Simulation summary

HSE06+SOC predicts that LiGe (I41/a) has an intrinsic carrier conc. (T = 300 K) of 9.7e+19 cm⁻³, an intrinsic carrier conc. (T = 600 K) of 1.3e+20 cm⁻³ and an intrinsic carrier conc. (T = 900 K) of 1.8e+20 cm⁻³.
r2SCAN+SOC predicts that RbZn4P3 (P4/mmm, tetragonal) (remark: The undoped crystal's own electrons and holes change the coefficient by 10 μV/K or more up to 10¹⁹ per cm³ at 600 K and up to 10²⁰ at 900 K, and the second set's often at heavier doping and lower temperature too. Those values, of which some even have their sign reversed, hang on the gap, and on giving electrons and holes the same relaxation time. r2SCAN usually makes a gap too narrow. HSE06 gives these bands a gap of 0.96 eV) has an intrinsic carrier conc. (T = 300 K) of 3.6e+15 cm⁻³, an intrinsic carrier conc. (T = 600 K) of 9.2e+17 cm⁻³ and an intrinsic carrier conc. (T = 900 K) of 7e+18 cm⁻³.